With r2SCAN+rVV10, we obtain for trigonal YAgP2S6 (space group P-31c, No. 163) a mean phonon frequency (Ag) of 40 cm-1, a mean phonon frequency (Y) of 142 cm-1, a mean phonon frequency (P) of 408 cm-1 and a mean phonon frequency (S) of 244 cm-1.